DFT results

| compound | space group | case | method | remark | magnetization M [μB/atom] |
|---|---|---|---|---|---|
| BaSrCrTaO6 | F-43m | - | WC | not the ground state | 0.30 |
| NiCo3 | Pmmm | - | r2SCAN meta-GGA | - | 1.57 |
| CaCrBr5Cl | P1 | - | DFT-LDA | - | 0.26 |
| eta-manganese(II) nitride | - | -2.4% uniaxial strain along [001] | r2SCAN meta-GGA | - | 0.00 |
| Zn5NiV4O16 | C2/m | - | DFT (PBEsol) | - | 0.08 |
| Zr2Co2FeNi | C2/m | on the lattice of Zr2Co2NiPd | DFT-LDA | - | 0.39 |
| Hf6Mn3NiIr2 | Immm | - | r2SCAN meta-GGA | - | 0.12 |
| vanadium monoselenide | P6_3/mmc | +1% uniaxial strain along [0001] | r2SCAN-L | not the ground state | 1.44 |
| NaVI3 | P6_3/mmc | - | B3LYP | not the ground state | 0.60 |
| NdTaSbO | P4/nmm | - | HSE06 hybrid DFT | - | 0.69 |
| HfVI6 | C2/m | -0.75% biaxial strain in the (0001) plane | HSEsol | - | 0.00 |
| CoPt4Ni | P4/mmm | +0.75% uniaxial strain along [100] | HSE06 hybrid DFT | - | 0.74 |